Computed values

InAlTe3 (Cc); N12-SX (remark: doubtful); directional harmonic mean hole mass ⟨1/m$_h$*⟩⁻¹ 0.467 m0
CsRb$_3$Mg$_4$P$_4$ (I4mm, No. 107); DFT (PBEsol); directional harmonic mean hole mass ⟨1/m$_h$*⟩⁻¹ 0.723 m0; excess enthalpy over a mechanical mixture of P4/nmm CsMgP and P4/nmm RbMgP 2.848 meV atom⁻¹
Cs$_2$ZnSi (Cmcm, No. 63); vdW-DF3-opt1; directional harmonic mean hole mass ⟨1/m$_h$*⟩⁻¹ 0.522 m0
InSbS$_3$ (C2/m, No. 12), two-dimensional structure, 1L; rVV10; directional harmonic mean hole mass ⟨1/m$_h$*⟩⁻¹ 0.858 m0
LiLuS$_2$ (I4$_1$/amd, No. 141); DFT (PBEsol); directional harmonic mean hole mass ⟨1/m$_h$*⟩⁻¹ 0.506 m0; G$_{VRH}$ 43.97 GPa; Young's modulus E in the Hill approximation 107.0 GPa; C$_{11}$ 177.4 GPa; C$_{12}$ 30.47 GPa; C$_{13}$ 24.82 GPa
CsRbK$_2$Na$_4$Se$_4$ (I4mm, No. 107); vdW-DF3-opt2; directional harmonic mean hole mass ⟨1/m$_h$*⟩⁻¹ 1.208 m0; excess enthalpy over a mechanical mixture of P4mm RbKNa$_2$Se$_2$ and P4mm CsKNa$_2$Se$_2$ 0.983 meV atom⁻¹
Li$_2$Al$_2$SeTe$_3$ (C2, No. 5); AM05; directional harmonic mean hole mass ⟨1/m$_h$*⟩⁻¹ 0.476 m0
HfPt$_2$S$_3$Se$_3$ (Cm, No. 8); r2SCAN+rVV10; directional harmonic mean hole mass ⟨1/m$_h$*⟩⁻¹ 0.353 m0